compound, symmetry, case, method, remark, surface energy [J/m²]
vacancy-ordered double perovskite Cs2PtBr6, Fm-3m, "(110) surface, 7.5 Å film", DFT-PBEsol, -, 0.10
(1 1 1) δ′-LiAl3 surface, Pm-3m, 16.3 Å slab, PBE+D3, doubtful: it includes the strain energy of another functional's geometry, 1.10